monoclinic C16H14N8S2 (No. 14) by r²SCAN+rVV10 → mean electron effective mass 3.00 electron masses
Cs2NpBr8 (C2/m) by r²SCAN+rVV10 → mean electron effective mass 7.50 electron masses
rhombohedral MoLa3O6 (No. 148) by r²SCAN+U → mean electron effective mass 2.90 electron masses
triclinic Ag2CeBaCl8 (No. 2) by r²SCAN+rVV10 → mean electron effective mass 24.00 electron masses
Y2W2O7(TeO3)2 (P-1) by DFT (r2SCAN) → mean electron effective mass 7.30 electron masses
delafossite AlAuO2 (No. 166) by DFT (r2SCAN) → mean electron effective mass 0.59 electron masses
Ba3MgPa2O9 (P-3m1) by DFT (r2SCAN) → mean electron effective mass 13.00 electron masses
CsAs2Se3 (Pnma) by r²SCAN+rVV10 → mean electron effective mass 0.58 electron masses